Simulation summary

- ScInN2 (Pmma): HSE06 calculated band gap E<sub>g</sub> 2.0 eV
- Al<sub>4</sub>CuAg (No. 123): HISS calculated band gap E<sub>g</sub> 0.0 eV